Relaxed structures from a DFT study of interstitial H at the Te core of the 30° Shockley partial in CdTe (F-43m)

They can include metastable forms and reference structures, such as a clean host or a free molecule. Learned potentials proposed many of the starting structures, and made any amorphous part.

The host after the guest has left (288 Cd and 288 Te atoms), relaxed in r2SCAN:
576
Lattice="24.8616 -22.7179 1.0841 23.4425 22.7179 -1.3517 0 0 18.5481" pbc="T T T"
Cd 33.176 11.849 -0.685
Te 14.398 10.808 -0.648
Te 30.518 10.865 -0.564
Te 19.82 7.059 -0.475
Te 27.893 7.073 -0.454
Cd 30.548 8.045 -0.535
Te 22.475 10.84 -0.485
Cd 17.08 11.755 -0.541
Cd 25.152 11.794 -0.492
Te 17.11 14.618 -0.546
Te 25.158 14.629 -0.471
Cd 19.803 15.555 -0.473
Cd 27.837 15.603 -0.523
Cd 27.966 4.245 -0.353
Cd 22.495 7.998 -0.442
Te 19.862 18.406 -0.395
Te 27.873 18.423 -0.443
Cd 22.562 19.371 -0.38
Te 30.872 -0.523 -0.127
Cd 17.412 0.373 -0.069
Cd 25.52 0.457 -0.136
Cd 33.481 0.506 -0.128
Cd 31.094 -3.363 0.114
Te 36.61 -4.219 0.209
Cd 15 -3.225 0.247
Te 33.908 -8.066 0.259
Cd 36.588 -7.106 0.335
Cd 12.415 -7.156 0.508
Te 12.414 -4.377 0.525
Cd 39.319 -3.385 0.607
Te 9.728 -8.065 0.712
Cd 7.088 -3.202 0.803
Te 39.583 -0.505 0.902
Te 47.563 -0.502 0.853
Cd 44.926 0.473 0.912
Cd 4.663 0.394 1.008
Te 7.262 -0.465 1.202
Cd 39.956 4.38 1.317
Te 4.913 3.258 1.377
Te 39.932 7.181 1.393
Cd 7.693 3.996 1.539
Te 7.701 6.923 1.55
Cd 37.227 0.755 1.572
Te 37.255 3.509 1.637
Cd 10.378 7.908 1.618
Cd 34.543 8.117 1.617
Te 34.537 10.923 1.623
Te 13.154 3.167 1.708
Cd 13.055 11.773 1.656
Cd 15.796 4.175 1.819
Te 15.779 7.042 1.76
Te 31.907 7.102 1.782
Cd 18.453 7.984 1.837
Te 18.446 10.839 1.783
Te 26.5 10.851 1.824
Cd 21.128 11.778 1.831
Cd 29.17 11.812 1.759
Te 21.146 14.625 1.844
Te 29.161 14.633 1.785
Cd 23.831 15.582 1.849
Te 21.278 3.302 1.948
Cd 31.942 4.284 1.87
Te 23.868 7.072 1.881
Cd 26.536 8.02 1.862
Te 23.878 18.421 1.931
Cd 26.568 19.405 1.878
Te 29.317 3.28 1.973
Cd 23.944 4.236 1.979
Cd 13.498 0.264 2.058
Te 18.884 -0.487 2.222
Te 26.873 -0.504 2.195
Te 34.864 -0.51 2.203
Cd 21.52 0.477 2.172
Cd 29.52 0.455 2.178
Te 10.867 -0.604 2.29
Te 24.375 -4.263 2.373
Te 32.488 -4.281 2.447
Cd 19 -3.31 2.417
Cd 27.047 -3.339 2.376
Te 21.72 -19.416 2.512
Cd 24.415 -18.451 2.455
Te 24.477 -15.611 2.534
Cd 27.172 -14.675 2.527
Te 27.18 -11.829 2.536
Te 29.851 -8.063 2.508
Te 21.776 -8.026 2.52
Cd 24.452 -7.098 2.482
Te 16.357 -4.274 2.534
Cd 35.176 -3.38 2.491
Cd 19.178 -14.61 2.613
Te 19.142 -11.791 2.641
Cd 21.823 -10.855 2.561
Cd 29.874 -10.917 2.571
Cd 16.409 -7.086 2.623
Cd 32.534 -7.145 2.564
Te 35.247 -11.926 2.657
Te 37.934 -8.066 2.665
Cd 13.778 -10.879 2.808
Te 13.758 -8.073 2.829
Cd 11.062 -3.308 2.811
Cd 40.63 -7.159 2.852
Te 40.685 -4.29 2.922
Cd 8.384 -7.088 3.033
Cd 43.402 -3.366 3.009
Te 8.382 -4.295 3.103
Te 43.581 -0.515 3.222
Cd 40.975 0.517 3.227
Te 3.234 -0.477 3.346
Cd 0.603 0.48 3.446
Te 41.188 3.32 3.619
Cd 38.595 8.121 3.726
Te 9.102 3.149 3.913
Te 35.911 7.209 3.928
Cd 33.181 11.858 3.948
Cd 11.759 4.156 3.957
Cd 35.861 4.415 3.97
Te 11.749 7.028 3.97
Te 14.413 10.852 3.991
Cd 14.424 7.984 4.064
Cd 30.551 8.052 4.102
Te 30.523 10.873 4.073
Cd 17.098 11.781 4.095
Cd 25.162 11.804 4.145
Te 17.12 14.64 4.091
Cd 27.843 15.609 4.104
Te 17.235 3.298 4.183
Te 33.292 3.313 4.197
Te 19.837 7.076 4.166
Te 27.896 7.078 4.182
Cd 22.512 8.01 4.197
Te 22.485 10.853 4.153
Te 25.164 14.639 4.165
Cd 19.815 15.567 4.163
Te 19.87 18.417 4.242
Te 27.872 18.436 4.186
Te 25.315 3.29 4.308
Cd 19.905 4.228 4.257
Cd 27.966 4.249 4.282
Cd 22.569 19.379 4.256
Te 14.867 -0.503 4.494
Te 22.871 -0.484 4.503
Te 30.874 -0.519 4.512
Cd 17.496 0.471 4.5
Cd 25.524 0.461 4.503
Cd 33.483 0.509 4.511
Cd 9.673 0.308 4.563
Cd 28.443 -18.464 4.745
Te 20.36 -4.258 4.739
Te 28.419 -4.279 4.705
Cd 31.096 -3.359 4.749
Cd 23.02 -3.316 4.687
Te 25.728 -19.405 4.769
Cd 20.435 -18.431 4.837
Te 28.506 -15.615 4.84
Te 25.806 -8.042 4.803
Cd 20.431 -7.085 4.844
Cd 28.488 -7.125 4.816
Te 36.611 -4.217 4.844
Cd 15.003 -3.306 4.838
Te 20.475 -15.601 4.923
Cd 23.161 -14.651 4.856
Cd 31.222 -14.727 4.886
Te 31.225 -11.865 4.888
Te 23.155 -11.815 4.876
Cd 25.839 -10.884 4.851
Te 33.912 -8.068 4.889
Te 17.763 -8.03 4.941
Cd 33.917 -10.941 4.959
Cd 17.802 -10.85 4.969
Cd 36.59 -7.104 4.966
Te 15.125 -11.786 5.128
Cd 12.402 -7.104 5.137
Te 12.371 -4.297 5.126
Cd 39.321 -3.385 5.242
Te 9.73 -8.05 5.336
Cd 7.111 -3.289 5.433
Te 39.584 -0.504 5.538
Te 47.574 -0.494 5.497
Cd 4.561 0.54 5.639
Cd 44.934 0.474 5.551
Te 7.17 -0.475 5.729
Te 4.93 3.35 5.989
Cd 39.959 4.38 5.954
Te 39.937 7.182 6.03
Cd 7.689 4.237 6.089
Cd 37.229 0.758 6.209
Te 7.681 7.09 6.155
Te 37.257 3.513 6.275
Cd 10.391 7.969 6.274
Cd 34.546 8.131 6.254
Te 34.54 10.94 6.26
Cd 13.067 11.803 6.298
Te 13.195 3.314 6.352
Te 15.798 7.088 6.408
Te 31.911 7.111 6.419
Te 18.458 10.863 6.422
Cd 29.179 11.826 6.396
Te 29.169 14.651 6.42
Cd 15.88 4.236 6.49
Cd 31.942 4.292 6.507
Te 23.878 7.079 6.521
Cd 18.48 8.013 6.478
Cd 26.545 8.028 6.5
Te 26.51 10.861 6.462
Cd 21.143 11.794 6.47
Te 21.157 14.64 6.483
Cd 23.843 15.594 6.488
Cd 26.58 19.417 6.51
Te 21.293 3.305 6.595
Te 29.318 3.285 6.609
Cd 23.959 4.242 6.619
Te 23.892 18.434 6.569
Te 18.866 -0.472 6.83
Te 26.873 -0.501 6.834
Te 34.867 -0.507 6.84
Cd 13.548 0.521 6.754
Cd 21.516 0.476 6.804
Cd 29.521 0.46 6.816
Te 24.381 -4.262 7.013
Cd 19.001 -3.3 7.046
Cd 27.053 -3.336 7.015
Te 21.719 -19.415 7.148
Cd 24.412 -18.447 7.085
Te 29.853 -8.057 7.14
Cd 24.46 -7.098 7.121
Te 32.491 -4.277 7.081
Cd 35.179 -3.378 7.127
Te 10.94 -0.469 7.081
Te 24.48 -15.608 7.17
Cd 27.173 -14.67 7.155
Te 27.182 -11.824 7.17
Cd 21.831 -10.858 7.2
Cd 29.875 -10.912 7.194
Te 21.784 -8.028 7.162
Cd 32.537 -7.14 7.192
Te 16.349 -4.263 7.163
Cd 19.184 -14.612 7.251
Te 35.254 -11.876 7.299
Te 19.15 -11.793 7.28
Te 37.941 -8.043 7.304
Cd 16.409 -7.083 7.256
Cd 13.769 -10.825 7.448
Cd 11.022 -3.263 7.405
Te 13.737 -8.009 7.471
Cd 40.639 -7.146 7.491
Te 40.69 -4.28 7.56
Cd 43.407 -3.36 7.647
Cd 8.399 -7.102 7.665
Te 8.39 -4.286 7.75
Te 43.584 -0.511 7.859
Cd 40.976 0.518 7.862
Te 3.273 -0.459 7.994
Cd 0.623 0.48 8.088
Cd 8.465 0.483 8.118
Te 41.191 3.321 8.255
Cd 38.596 8.13 8.355
Te 8.981 3.289 8.453
Cd 11.736 4.117 8.634
Cd 35.862 4.42 8.605
Te 11.722 7.008 8.611
Te 35.912 7.215 8.563
Te 14.408 10.851 8.63
Cd 33.19 11.873 8.588
Cd 14.398 7.981 8.71
Cd 30.555 8.063 8.74
Te 30.53 10.886 8.71
Cd 17.095 11.78 8.735
Te 17.12 14.64 8.729
Cd 27.85 15.611 8.748
Te 17.256 3.307 8.842
Te 33.293 3.316 8.832
Te 19.846 7.085 8.807
Te 27.901 7.084 8.821
Cd 22.523 8.017 8.837
Te 22.492 10.859 8.791
Cd 25.169 11.809 8.783
Te 25.172 14.645 8.803
Cd 19.815 15.568 8.802
Te 27.873 18.444 8.827
Te 25.319 3.292 8.95
Cd 19.928 4.24 8.907
Cd 27.97 4.254 8.921
Te 19.872 18.418 8.88
Cd 22.571 19.38 8.894
Te 14.894 -0.51 9.061
Te 22.862 -0.482 9.139
Te 30.876 -0.519 9.148
Cd 17.527 0.48 9.143
Cd 25.518 0.462 9.139
Cd 33.484 0.512 9.147
Te 28.424 -4.28 9.344
Cd 23.02 -3.314 9.323
Te 25.725 -19.402 9.4
Cd 28.43 -18.452 9.379
Te 25.813 -8.043 9.442
Te 20.354 -4.25 9.369
Cd 31.1 -3.36 9.388
Cd 20.438 -18.431 9.475
Te 28.495 -15.605 9.48
Cd 23.167 -14.652 9.495
Cd 31.191 -14.677 9.539
Te 23.162 -11.817 9.515
Te 31.217 -11.823 9.529
Cd 25.847 -10.884 9.492
Te 33.911 -8.039 9.527
Cd 20.431 -7.079 9.477
Cd 28.495 -7.127 9.455
Te 36.613 -4.208 9.483
Cd 14.987 -3.328 9.478
Te 20.481 -15.602 9.561
Cd 33.91 -10.904 9.598
Cd 17.807 -10.845 9.603
Te 17.763 -8.025 9.572
Cd 36.595 -7.093 9.608
Te 15.126 -11.775 9.746
Cd 12.386 -7.005 9.782
Te 12.31 -4.183 9.781
Cd 39.323 -3.379 9.88
Te 9.738 -8.029 9.977
Cd 7.119 -3.332 10.102
Te 47.58 -0.493 10.13
Te 39.583 -0.5 10.174
Cd 44.938 0.476 10.186
Cd 4.578 0.498 10.336
Te 7.211 -0.499 10.406
Te 4.885 3.327 10.627
Cd 39.96 4.38 10.588
Cd 7.599 4.264 10.723
Te 39.939 7.183 10.657
Cd 37.227 0.761 10.844
Te 7.66 7.114 10.786
Te 37.258 3.515 10.91
Cd 10.367 8.005 10.893
Cd 34.547 8.133 10.891
Te 34.54 10.942 10.897
Cd 13.07 11.802 10.941
Te 13.166 3.281 10.991
Te 15.786 7.084 11.043
Cd 29.181 11.829 11.035
Cd 15.841 4.232 11.126
Cd 31.943 4.293 11.143
Te 31.911 7.112 11.054
Cd 18.471 8.005 11.115
Cd 26.544 8.03 11.139
Te 18.453 10.858 11.059
Te 26.512 10.863 11.101
Cd 21.138 11.79 11.106
Te 21.153 14.636 11.12
Te 29.177 14.656 11.06
Cd 23.84 15.588 11.128
Te 21.295 3.303 11.244
Te 29.32 3.284 11.246
Te 23.877 7.079 11.163
Te 23.886 18.428 11.207
Cd 26.575 19.403 11.166
Cd 23.96 4.241 11.261
Cd 13.65 0.478 11.35
Cd 21.502 0.47 11.443
Te 18.848 -0.469 11.485
Te 26.872 -0.504 11.467
Te 34.867 -0.505 11.478
Cd 29.52 0.459 11.451
Te 24.379 -4.263 11.648
Cd 24.417 -18.447 11.727
Te 32.492 -4.275 11.723
Cd 18.992 -3.299 11.678
Cd 27.052 -3.34 11.652
Te 21.723 -19.414 11.787
Te 24.482 -15.609 11.811
Cd 27.174 -14.67 11.807
Te 27.185 -11.824 11.815
Cd 21.832 -10.856 11.836
Te 29.854 -8.052 11.786
Te 21.784 -8.027 11.794
Cd 24.461 -7.099 11.757
Cd 32.539 -7.139 11.842
Te 16.341 -4.26 11.796
Cd 35.179 -3.375 11.767
Cd 19.186 -14.611 11.886
Te 19.151 -11.791 11.914
Te 35.246 -11.849 11.931
Cd 29.875 -10.905 11.853
Te 37.941 -8.043 11.943
Cd 16.411 -7.079 11.892
Cd 13.768 -10.823 12.065
Te 13.736 -8.007 12.073
Cd 40.639 -7.147 12.13
Te 40.689 -4.28 12.198
Cd 11.083 -3.266 12.217
Cd 8.409 -7.098 12.316
Cd 43.406 -3.36 12.284
Te 11.137 -0.454 12.321
Te 8.427 -4.281 12.405
Te 43.582 -0.51 12.491
Cd 40.974 0.52 12.498
Te 3.257 -0.475 12.657
Cd 0.612 0.48 12.73
Cd 8.544 0.573 12.699
Te 41.191 3.323 12.891
Cd 38.596 8.122 12.983
Te 8.963 3.364 13.051
Cd 35.86 4.417 13.241
Te 11.708 7.075 13.227
Te 35.911 7.211 13.198
Cd 33.183 11.862 13.229
Cd 11.723 4.22 13.262
Te 14.409 10.844 13.271
Te 30.524 10.877 13.348
Te 19.83 7.081 13.447
Cd 14.407 7.972 13.363
Cd 30.552 8.055 13.376
Te 22.482 10.853 13.429
Cd 17.093 11.774 13.376
Cd 25.16 11.803 13.421
Te 17.117 14.634 13.367
Te 25.166 14.638 13.442
Cd 19.811 15.562 13.44
Cd 27.847 15.604 13.391
Te 17.239 3.303 13.466
Te 33.292 3.314 13.468
Cd 19.91 4.238 13.549
Te 27.898 7.079 13.458
Cd 22.508 8.012 13.475
Te 19.866 18.413 13.517
Te 27.881 18.431 13.467
Cd 22.564 19.375 13.533
Te 25.319 3.288 13.589
Cd 27.97 4.249 13.558
Te 14.914 -0.486 13.749
Te 22.862 -0.484 13.771
Te 30.873 -0.52 13.784
Cd 17.541 0.492 13.836
Cd 25.516 0.458 13.772
Cd 33.482 0.51 13.784
Te 25.722 -19.405 14.045
Cd 28.43 -18.463 14.048
Te 20.349 -4.251 13.998
Te 28.42 -4.284 13.984
Cd 31.096 -3.36 14.027
Cd 23.012 -3.316 13.956
Cd 20.44 -18.43 14.114
Te 28.502 -15.616 14.125
Cd 23.167 -14.652 14.137
Cd 25.845 -10.886 14.135
Te 25.809 -8.045 14.082
Cd 20.426 -7.078 14.108
Cd 28.492 -7.131 14.103
Te 36.612 -4.213 14.121
Cd 15.008 -3.284 14.131
Te 20.479 -15.6 14.198
Cd 31.204 -14.698 14.212
Te 23.16 -11.816 14.154
Te 31.22 -11.841 14.18
Cd 17.803 -10.846 14.236
Te 33.911 -8.055 14.172
Te 17.76 -8.027 14.205
Cd 36.591 -7.099 14.248
Cd 33.914 -10.927 14.259
Te 15.125 -11.785 14.363
Cd 12.411 -7.106 14.433
Te 12.388 -4.3 14.484
Cd 39.321 -3.382 14.518
Te 9.735 -8.046 14.624
Cd 7.126 -3.312 14.747
Te 39.584 -0.502 14.81
Te 47.564 -0.498 14.764
Cd 12.361 0.296 14.84
Cd 44.926 0.476 14.822
Te 7.241 -0.489 14.959
Cd 4.609 0.475 14.991
Cd 39.957 4.38 15.224
Te 4.899 3.308 15.276
Te 39.933 7.182 15.292
Cd 7.634 4.201 15.426
Te 7.676 7.063 15.446
Cd 37.225 0.756 15.479
Te 13.041 3.121 15.512
Te 37.256 3.511 15.545
Cd 34.543 8.12 15.528
Te 34.538 10.926 15.534
Cd 10.388 7.943 15.588
Cd 13.06 11.788 15.58
Te 15.742 6.97 15.679
Te 31.907 7.103 15.691
Te 18.431 10.813 15.696
Te 26.503 10.853 15.737
Cd 21.112 11.763 15.745
Cd 29.172 11.817 15.673
Te 29.166 14.639 15.701
Cd 15.731 4.072 15.753
Cd 31.941 4.285 15.78
Te 23.872 7.073 15.796
Cd 18.41 7.95 15.755
Cd 26.539 8.022 15.774
Te 21.139 14.613 15.757
Cd 23.823 15.572 15.764
Te 23.872 18.411 15.842
Cd 26.566 19.379 15.802
Te 21.289 3.299 15.876
Te 29.318 3.28 15.883
Cd 23.951 4.237 15.897
Te 18.871 -0.472 16.149
Te 26.869 -0.504 16.102
Te 34.865 -0.51 16.114
Cd 21.512 0.468 16.082
Cd 29.517 0.455 16.088
Te 24.372 -4.262 16.284
Cd 18.982 -3.3 16.309
Cd 27.045 -3.339 16.287
Te 21.722 -19.414 16.426
Cd 24.419 -18.45 16.376
Te 29.853 -8.072 16.428
Te 21.775 -8.024 16.43
Cd 24.451 -7.097 16.393
Te 32.489 -4.281 16.36
Cd 35.176 -3.38 16.404
Te 24.483 -15.611 16.451
Cd 27.181 -14.68 16.453
Cd 19.18 -14.61 16.523
Te 27.184 -11.834 16.455
Cd 21.824 -10.854 16.471
Cd 29.881 -10.93 16.509
Cd 16.412 -7.065 16.526
Cd 32.534 -7.145 16.48
Te 16.343 -4.258 16.451
Te 35.248 -11.895 16.584
Te 19.143 -11.791 16.55
Te 37.936 -8.055 16.58
Cd 13.78 -10.878 16.703
Te 13.766 -8.073 16.721
Cd 40.633 -7.155 16.768
Te 40.685 -4.287 16.835
Cd 11.059 -3.284 16.821
Cd 43.401 -3.364 16.921
Cd 8.395 -7.1 16.96
Te 8.401 -4.297 17.051
Te 43.577 -0.513 17.13
Cd 40.971 0.52 17.137
Te 11.227 -0.547 17.167
Te 3.224 -0.501 17.266
Cd 8.577 0.266 17.398
Cd 0.597 0.484 17.36
Te 41.186 3.323 17.529
Cd 38.597 8.11 17.629
Te 8.967 3.169 17.703
Te 35.91 7.204 17.836
Cd 11.715 3.962 17.878
Cd 35.86 4.411 17.879
Te 11.723 6.9 17.878
Cd 14.374 7.93 17.977
Te 17.206 3.237 18.091
Te 33.291 3.31 18.106
Te 25.316 3.286 18.224
Cd 19.855 4.21 18.163
Te 14.821 -0.512 18.272
Te 22.868 -0.485 18.413
Te 20.347 -4.25 18.638
Te 28.417 -4.282 18.617
Cd 23.009 -3.317 18.596
Te 25.736 -19.406 18.685
Cd 28.461 -18.48 18.706
Te 25.803 -8.044 18.715
Cd 28.486 -7.128 18.732
Cd 20.434 -18.43 18.751
Te 20.473 -15.6 18.834
Te 28.511 -15.63 18.768
Cd 23.16 -14.651 18.77
Te 31.227 -11.891 18.826
Te 23.152 -11.815 18.788
Cd 25.837 -10.885 18.767
Te 17.757 -8.027 18.845
Cd 20.422 -7.075 18.75
Cd 31.233 -14.764 18.886
Cd 33.908 -10.936 18.891
Cd 17.8 -10.845 18.875
Te 15.127 -11.798 19.02
